DFT results

Crystal & Case & Theory & d(Ag–Cl) [angstrom] & Center-to-ligand Ag-C separation [angstrom] & C–Ag–Cl interatomic angle [°] \\
\hline
gaseous AgCl(CNMe) & name: chloro(methyl isocyanide)silver & ωB97X-D3(BJ) & 2.281 & 2.036 & 180 \\